1. aqueous conversion of [Mn(C2H5O7P2)(OH)(H2O)3]⁻ (octahedral, quintet, ligand bound by 2 phosphoryl O, protonated at alcohol O and phosphoryl O) to [Mn(C2H5O7P2)(OH)(H2O)2]⁻ (square pyramidal, quintet, ligand bound by 2 phosphoryl O, protonated at alcohol O and phosphoryl O), balanced by liquid water; ligand, in any protonation state: 1-hydroxyethane-1,1-diphosphonate: ωB97M-V/SMD//B3LYP-D4 with no outer waters (remark: not checked against measurements) ΔG° at 25 °C 11.8 kJ mol⁻¹
2. ordered Hf₀.₅Zr₀.₅O₂ [Pc], Sc-Y pair (Sc_Hf–Y_Hf), polar orthorhombic phase, Hf and Zr in alternate (001) planes, charge 0, atom: O with 2 Zr at 2.07 to 2.20 Å, 1 Sc at 2.09 Å and 1 Y at 2.30 Å, 2.1 Å from the defect: r²SCAN ΔSCF (remark: such values missed their lab check) O 1s core-level shift relative to the same site in the perfect crystal -0.45 eV, O 1s XPS chemical shift vs. the mean of all oxygen sites in the defect-free crystal -0.22 eV, initial-state component of the oxygen 1s XPS chemical shift, referenced to the same crystallographic site in the defect-free host -0.45 eV, final-state contribution to the O 1s core-level shift relative to the same site in the perfect crystal 0.00 eV